Computed values

DFT-PBEsol run on YScGe2O7 in C2, neutral O vacancy defect (site 3 of 4), 33 atoms per supercell, pure elements as reference finished: formation energy = 3.74 eV
DFT-r2SCAN run on Ag12InSn3 in P4/mmm, neutral Sn vacancy defect (site 2 of 2), 32 atoms per supercell, pure elements as reference finished: formation energy = 0.51 eV
DFT-r2SCAN run on NbWS4 in R3m, neutral S vacancy (site 7 of 8), 36-atom cell, from the pure elements (remark: doubtful: it includes the strain energy of another functional's geometry) finished: formation energy = 3.58 eV
SevenNet-0 (machine-learned potential) run on TiCoAl in Cmcm, neutral Ti vacancy defect, 36 atoms per supercell, pure elements as reference finished: formation energy = 2.45 eV
DFT-r2SCAN run on La3Au2Cu4 in C2/m, neutral La-on-Au antisite defect, 27 atoms per supercell, pure elements as reference finished: formation energy = 2.46 eV
DFT-HSE06 run on TiNbMo6 in P4/mmm, neutral Mo-on-Nb antisite defect, 32 atoms per supercell, pure elements as reference (remark: doubtful: it includes the strain energy of another functional's geometry) finished: formation energy = 0.08 eV
DFT-HSE06 run on Ga6P2As3Sb in Pmm2, neutral Ga vacancy defect (site 3 of 4), 24 atoms per supercell, pure elements as reference (remark: doubtful: it includes the strain energy of another functional's geometry) finished: formation energy = 4.40 eV
DFT-r2SCAN run on Al2Te2ClBr in Cm, neutral Al vacancy defect (next to 1 Br), 36 atoms per supercell, pure elements as reference (remark: doubtful: it includes the strain energy of another functional's geometry) finished: formation energy = 3.50 eV
mBEEF run on BaCaAu10 in Pmmm, neutral Au vacancy defect (site 2 of 5), 24 atoms per supercell, pure elements as reference (remark: doubtful: it includes the strain energy of another functional's geometry) finished: formation energy = 0.80 eV
PET-OMat-S (machine-learned potential) run on In7N6As in P1, neutral In vacancy defect (site 5 of 7), 28 atoms per supercell, pure elements as reference finished: formation energy = 2.44 eV
DFT-r2SCAN run on GeSi5 in R3, neutral Ge vacancy defect (site 1 of 2), 48-atom supercell, Si-rich conditions finished: formation energy = 3.97 eV
MACE-MPA-0 (machine-learned potential) run on Zr2Te in C2/m, neutral Zr vacancy (next to 5 Te and 8 Zr), 36-atom cell, Zr-rich finished: formation energy = 1.49 eV